DFT results

Calculations on monolayer CdI<sub>2</sub> stacked on monolayer PtO<sub>2</sub> with r2SCAN+rVV10 with HSE06 band edges yield a conduction band offset (top layer relative to the bottom layer) of 1.16 eV.

With r2SCAN+rVV10 with HSE06 band edges, we obtain for monolayer WSi<sub>2</sub>N<sub>4</sub> stacked on monolayer MoTe<sub>2</sub> a conduction band offset (top layer relative to the bottom layer) of 0.706 eV.

Calculations on monolayer YOBr stacked on monolayer MoS<sub>2</sub> with r2SCAN+rVV10 with HSE06 band edges yield a conduction band offset (top layer relative to the bottom layer) of 2.02 eV.

Calculations on monolayer GeS stacked on monolayer GaSe with r2SCAN+rVV10 with HSE06 band edges yield a conduction band offset (top layer relative to the bottom layer) of 0.278 eV.

With r2SCAN+rVV10 with HSE06 band edges, we obtain for monolayer PtSe<sub>2</sub> stacked on monolayer Mo<sub>0.75</sub>W<sub>0.25</sub>Te<sub>2</sub> a conduction band offset (top layer relative to the bottom layer) of -0.286 eV.

Calculations on monolayer SnO stacked on monolayer arsenene with r2SCAN+rVV10 with HSE06 band edges yield a conduction band offset (top layer relative to the bottom layer) of 1.34 eV.

With r2SCAN+rVV10 with HSE06 band edges, we obtain for monolayer Bi<sub>2</sub>Te<sub>3</sub> stacked on monolayer PtSeS a conduction band offset (top layer relative to the bottom layer) of -0.566 eV.

Calculations on TeO2 on HfS2 with r2SCAN+rVV10 with HSE06 band edges yield a conduction band offset (top layer relative to the bottom layer) of 1.91 eV.

With r2SCAN+rVV10 with HSE06 band edges, we obtain for monolayer CdBr<sub>2</sub> stacked on monolayer HfSe<sub>2</sub> a conduction band offset (top layer relative to the bottom layer) of 1.24 eV.

With r2SCAN+rVV10 with HSE06 band edges, we obtain for monolayer GeSe stacked on monolayer HfNI a conduction band offset (top layer relative to the bottom layer) of 0.724 eV.

With r2SCAN+rVV10 with HSE06 band edges, we obtain for monolayer TeO<sub>2</sub> stacked on monolayer MoTe<sub>2</sub> a conduction band offset (top layer relative to the bottom layer) of 0.730 eV.

Calculations on monolayer Mo<sub>0.75</sub>W<sub>0.25</sub>Se<sub>2</sub> stacked on monolayer ZrS<sub>2</sub> with r2SCAN+rVV10 with HSE06 band edges yield a conduction band offset (top layer relative to the bottom layer) of 1.19 eV.

Calculations on monolayer PtS<sub>2</sub> stacked on monolayer BiI<sub>3</sub> with r2SCAN+rVV10 with HSE06 band edges yield a conduction band offset (top layer relative to the bottom layer) of 0.421 eV.

With r2SCAN+rVV10 with HSE06 band edges, we obtain for GaS on MoTe2 a conduction band offset (top layer relative to the bottom layer) of 0.180 eV.

With r2SCAN+rVV10 with HSE06 band edges, we obtain for PtSe2 on In2Se3-oct a conduction band offset (top layer relative to the bottom layer) of 1.18 eV.

With r2SCAN+rVV10 with HSE06 band edges, we obtain for monolayer MoS<sub>2</sub> stacked on monolayer Mo<sub>0.25</sub>W<sub>0.75</sub>S<sub>2</sub> a conduction band offset (top layer relative to the bottom layer) of -0.258 eV.

With r2SCAN+rVV10 with HSE06 band edges, we obtain for Bi2Te3 on PtSTe (remark: unreliable, as it has next to no gap) a conduction band offset (top layer relative to the bottom layer) of -1.18 eV.

Calculations on monolayer Mo<sub>0.75</sub>W<sub>0.25</sub>Te<sub>2</sub> stacked on monolayer MoSe<sub>2</sub> with r2SCAN+rVV10 with HSE06 band edges yield a conduction band offset (top layer relative to the bottom layer) of 0.101 eV.

With r2SCAN+rVV10 with HSE06 band edges, we obtain for monolayer SnO stacked on monolayer WTe<sub>2</sub> a conduction band offset (top layer relative to the bottom layer) of 1.42 eV.

Calculations on monolayer GeS stacked on monolayer CdI<sub>2</sub> with r2SCAN+rVV10 with HSE06 band edges yield a conduction band offset (top layer relative to the bottom layer) of 0.464 eV.

With r2SCAN+rVV10 with HSE06 band edges, we obtain for monolayer PtS<sub>2</sub> stacked on monolayer In2Se3-oct a conduction band offset (top layer relative to the bottom layer) of 1.10 eV.

With r2SCAN+rVV10 with HSE06 band edges, we obtain for monolayer PtSeTe stacked on monolayer MoSTe a conduction band offset (top layer relative to the bottom layer) of -0.347 eV.

Calculations on phosphorene on ZrNI with r2SCAN+rVV10 with HSE06 band edges yield a conduction band offset (top layer relative to the bottom layer) of 0.404 eV.

With r2SCAN+rVV10 with HSE06 band edges, we obtain for monolayer PtSSe stacked on monolayer MgAl<sub>2</sub>Se<sub>4</sub> a conduction band offset (top layer relative to the bottom layer) of -0.600 eV.